DFT results

compound & symmetry & case & method & remark & result & observed \\
\hline
Ba3CaTa2O9 & P-3m1, #164 & S_O (next to 1 Ta), doped with 3.7% sulfur & HSE06 hybrid DFT & - & calculated widest band gap in the vicinity of the Fermi level 4.274 eV; calculated energy gap between occupied and unoccupied states 4.274 eV & - \\
Ca4PdPt3In2 & P1, #1 & - & DFT (PBEsol) & - & density of states within about 0.4 eV of the Fermi energy 0.390 states/eV per atom; Hill-averaged shear modulus GH 30.58 GPa; isotropic Young's modulus in the Voigt–Reuss–Hill (VRH) scheme 80.65 GPa; frequency of the highest optical mode at Γ in the computed cell 207.3 1/cm; mixing enthalpy with respect to C2/c Ca2Pt2In and C2/c Ca2Pd2In -1.716 meV per atom; νH 0.319 & - \\
Ni3Al & P63/mmc, #194 & - & HSE06 hybrid DFT & - & calculated band gap 0.00 eV & Ni3Al (Cu3Au type, Pm-3m): band gap = 0 eV (a metal, no gap) \\
ThCo2P2 & P4/nmm & (100) surface, 4.0 Å film & r2SCAN meta-GGA & - & conduction band minimum below the vacuum level 3.85 eV & - \\
Zr4Co7Ge3Si3 & R3m, #160 & v_Co (q = 0) (6-fold site), 34 atoms/cell & r2SCAN meta-GGA & doubtful: the average over energy may be far from the value at the Fermi level itself, and can even change the other way & density of states within about 0.4 eV of the Fermi energy 0.469 states/eV per atom & - \\
(001) CrPd4 surface & I4/m, #87 & 7.7 Å thick film & MS1 & not the ground state; doubtful: it includes the strain energy of another functional's geometry & specific surface energy 1.74 J/m^2 & - \\
(010) FePd6Au5 surface & Cmmm, #65 & 6.0 Å thick film & HSE06 hybrid DFT & - & spin polarization ratio near the Fermi energy -36.05 %; highest spin moment of any atom 3.893 μB & - \\
(100) ordered Rb0.5Li0.5Br surface & Immm, #71 & 6.4 Å thick film & r2SCAN+D3(BJ) & - & valence band maximum below the vacuum level 6.02 eV & - \\
RhPSe & P213, #198 & - & HSE06 hybrid DFT & - & calculated lowest direct bandgap 2.148 eV & - \\
(110) RuRh4Al5 surface & P4/mmm, #123 & 4.2 Å thick film & DFT (PBEsol) & - & work function 4.85 eV & - \\
SrMnRhGe2 & - & (100)-oriented film, about 8 Å thick, with titanium in place of the outermost manganese & HSE06 hybrid DFT & doubtful & work function 3.76 eV & - \\
TaWS2Se2 & R3m, #160 & Cl_Se (next to 3 W), 1 in every 8 substituted & rVV10 & - & energy of substitution 0.32 eV & - \\
Li2TeI6 & R-3 & sheet, 2 layers & HSE12s & - & calculated band gap 2.74 eV & - \\
Fr2TlTaO4 & Imm2, #44 & v_Tl (q = 0), 32 atoms/cell & HSE06 hybrid DFT & - & mean outward relaxation of the nearest neighbours around the defect 0.284 angstrom; displacement d_max of the most displaced host atom 0.985 angstrom & - \\
(110) CoB surface & I41/amd, #141 & 4.1 Å thick film & SOGGA & - & density of states within about 0.2 eV of the Fermi energy 0.650 states/eV per atom & - \\
(110) MgCu2In surface & Fm-3m, #225 & 4.4 Å thick film & r2SCAN meta-GGA & - & average distance from each atom to its closest neighbor 2.657 angstrom; slab thickness d between the centres of the outermost atoms 2.797 angstrom; shortest nearest-neighbor distance 2.642 angstrom & - \\
ordered Hf0.6Zr0.4S1.6Te0.4 & P-3m1, #164 & Cl_S (site 1 of 4), 1 in every 32 substituted & rVV10 & - & density of states within about 0.4 eV of the Fermi energy 0.270 states/eV per atom & - \\
NiAuAgIn2 & P3m1 & neutral Ag-on-Au antisite, 30-atom cell & r2SCAN meta-GGA & - & density of states within about 0.4 eV of the Fermi energy 0.471 states/eV per atom & - \\
Sc2Ti2BiSb & I4mm, #107 & Si_Sb, 1 in every 5 substituted & r2SCAN meta-GGA & - & lattice parameter a 4.060 angstrom; c 15.47 angstrom; average distance from the dopant site to its 9 nearest neighbors 2.769 angstrom; relative variation of the volume per atom -1.217 % & - \\
(010) Fe2Pd6Au surface & Fmmm, #69 & 11.4 Å thick film & HSE06 hybrid DFT & - & calculated band gap 0.00 eV & - \\
Rb2AgCoCl6 & Fm-3m & neutral Ag-on-Rb antisite, 40-atom cell, from the pure elements & PET-OMat-S (machine-learned potential) & - & formation enthalpy 3.77 eV & - \\
Cu2HgSiS2Se2 & C2, #5 & vanadium substituting for silicon, 1 in every 4 substituted & PET-OMat-S (machine-learned potential) & - & energy of substitution -0.16 eV & - \\
Mo2WPt12 & I4/m, #87 & - & PET-MAD-S 1.6 (machine-learned potential) & - & ΘD (elastic) 315.3 K & - \\
LaIrZn & P-6m2 & - & PET-OMat-S (machine-learned potential) & - & lowest zone-center optical phonon frequency (negative if imaginary) 63.86 1/cm & - \\